Calculated properties

## CdTe, Cl substitutional on Te neighboring an As substitutional on Te, charge 0, atom: Cl with 3 Cd at 2.76 to 2.80 Å, part of the defect
PBEsol ΔSCF on r²SCAN geometries results
remark: such values missed their lab check, which had only other elements
Cl 2p core-level shift with respect to Cl_Te in the +1 charge state: -0.23 eV